In$_3$Rh$_4$Nd$_2$ [Cmce, no. 64], (100)-oriented surface by DFT (r2SCAN) → work function 3.6 eV
AgPd$_2$Ca [I4/mmm, no. 139], (116)-oriented surface by DFT (r2SCAN) → work function 3.5 eV
Sc$_4$Se$_3$S$_2$ [C2/m, no. 12], (101)-oriented surface by DFT (r2SCAN) → work function 3.6 eV
Y11Ir4Tl9 [Cmmm], (110) surface by DFT (r2SCAN) → work function 3.3 eV
Sc2MgO [R-3m], (10-14) surface by DFT (PBEsol) → work function 3.3 eV
Co$_2$YSi$_2$ [I4/mmm, no. 139], (001)-oriented surface, no spin by DFT (r2SCAN) → work function 2.7 eV
As$_3$Te$_2$Se [P$\bar{3}$m1, no. 164], (0001)-oriented surface by r2SCAN+D4 → work function 4.2 eV
BaAs$_3$ [C2/m, no. 12], (201)-oriented surface by r2SCAN+rVV10 → work function 3.9 eV
TiCo$_2$Ge [Fm$\bar{3}$m, no. 225], (331)-oriented surface by DFT (r2SCAN) → work function 3.9 eV
Ru$_4$U$_2$Dy$_3$ [C2/m, no. 12], (100)-oriented surface by DFT (r2SCAN) → work function 3.1 eV
Co$_2$YB$_2$ [I4/mmm, no. 139], (116)-oriented surface, no spin by DFT (r2SCAN) → work function 3.7 eV
MnPaSi$_2$ [Pnma, no. 62], (210)-oriented surface by r2SCAN+rVV10 → work function 3.9 eV
Sr2Bi [I4/mmm], (112) surface by DFT (r2SCAN) → work function 2.8 eV
FeVAs2 [P2_1/m], (101)-oriented surface by DFT (r2SCAN) → work function 4.8 eV
Ti$_6$N [P$\bar{3}$1c, no. 163], (2$\bar{1}$$\bar{1}$2)-oriented surface by DFT (r2SCAN) → work function 4.0 eV
AuSi [Pnma, no. 62], (311)-oriented surface by r2SCAN+rVV10 → work function 4.9 eV
GaNi$_2$Ti$_2$ [P4$_2$/mnm, no. 136], (101)-oriented surface, no spin by DFT (r2SCAN) → work function 4.1 eV
HfGe [Pnma], (211) surface by DFT (r2SCAN) → work function 3.9 eV
Mg$_{16}$S$_{15}$Cl [I$\bar{4}$3m, no. 217], (100)-oriented surface by DFT (r2SCAN) → work function 3.9 eV
RuNi$_2$Ta [P4/mmm, no. 123], (111)-oriented surface by DFT (r2SCAN) → work function 5.0 eV
AlV$_5$C$_2$ [Immm, no. 71], (121)-oriented surface by DFT (r2SCAN) → work function 4.2 eV
Al$_2$CoY [Cmcm, no. 63], (130)-oriented surface, no spin by DFT (r2SCAN) → work function 3.6 eV
WZrSi [Pnma, no. 62], (001)-oriented surface by DFT (r2SCAN) → work function 4.2 eV
Cd$_2$Au$_4$Na [I4/mmm, no. 139], (112)-oriented surface by DFT (r2SCAN) → work function 4.2 eV
Tl$_7$Er [P4/mmm, no. 123], (112)-oriented surface by r2SCAN+rVV10 → work function 3.8 eV
ScZr5N6 [C2/m], (131) surface by DFT (r2SCAN) → work function 2.0 eV
CuYSb$_2$ [P4/nmm, no. 129], (111)-oriented surface by DFT (r2SCAN) → work function 4.3 eV
GaHoGe [P6$_3$/mmc, no. 194], (10$\bar{1}$2)-oriented surface by DFT (r2SCAN) → work function 4.0 eV
CaBa$_4$LiSi$_8$B$_4$O$_{28}$ [Fmm2, no. 42], (100)-oriented surface by DFT (PBEsol) → work function 6.5 eV
Zr5Sb3N [P63/mcm], (10-10) surface by DFT (r2SCAN) → work function 4.2 eV
Bi$_2$Cd [Pnnm, no. 58], (100)-oriented surface by r2SCAN+rVV10 → work function 4.2 eV
TaSi [Cmcm, no. 63], (101)-oriented surface by DFT (r2SCAN) → work function 4.3 eV